Computed values

formula & symmetry & system & theory & result \\
\hline
Al3NiTa2 & #194 & - & PBEsol & B_0 180 GPa \\
ScCoC2 & - & (100) film, about 12 Å thick, with Ni for the outermost Co & PBEsol & work function Φ 3.79 eV \\
VCa3N3 & #63 & Cd_V, 1 in 4 & r2SCAN+rVV10 & net spin magnetic moment per cell 1 μB; highest spin magnetic moment among all atomic sites 0.364 μB \\
WV2O6 & P42/mnm & (001) surface, 12.9 Å film & PBEsol & net magnetization 0.37 μB/atom \\